| compound | space group | case | theory | remark | net magnetic moment [μB/atom] |
|---|---|---|---|---|---|
| CuCrO2 | P63/mmc | - | PBEsol+SOC | - | 0.7 |
| vanadium selenide (VSe) | Cmcm | +3% axial strain in the [010] direction | HSE06 | - | 0.0 |
| potassium sodium iron fluoride (K₄Na₅Fe₃F₁₈) | P-3m1 | - | r2SCAN | - | 0.5 |
| Co2Cu4AgAl | Pmm2 | - | PBEsol | - | 0.2 |
| lanthanum iron aluminum selenide (La₂FeAlSe₆) | Fm-3m | - | PBEsol | - | 0.2 |
| NiCo₄ intermetallic | I4/mmm | at the lattice parameters of NiCu₄ | PBEsol | - | 1.5 |
| Co₂CuAl₄ intermetallic | C2/m | - | PBEsol | - | 0.1 |
| Ni₂AuZn intermetallic | P4/mmm | - | MVS | - | 0.2 |
| Mn3N | P6322 | +1.6% biaxial strain in the (10-10) plane | HLE17 | - | 2.5 |
| Ta₂MoPd₉ intermetallic | P4/mmm | - | PBEsol | doubtful | 0.3 |
| CrPt₉Cu₂ intermetallic | P4/mmm | - | PBEsol+SOC | - | 0.2 |
| ZrFe₂Pd₉ intermetallic | P4/mmm | - | PBEsol | - | 0.7 |
| MnRhPdGa intermetallic | F-43m | - | OFR2 | - | 1.1 |
| barium molybdenum tungsten oxide (Ba₂MoWO₆) | Fm-3m | - | BLYP | - | 0.1 |
| Ca1 Ge3 Mn3 O12 Si1 | R-3 | at the lattice parameters of CaCu₃SiGe₃O₁₂ | MS1 | - | 0.8 |
| sodium iridium fluoride (NaIrF₆) | R-3m | - | HSE06 | - | 0.2 |